First-principles data

Compound, Space group, Functional, Formation energy [eV/atom]
Hf4InC2As, "P-6m2, no. 187", DFT-PBEsol, -0.90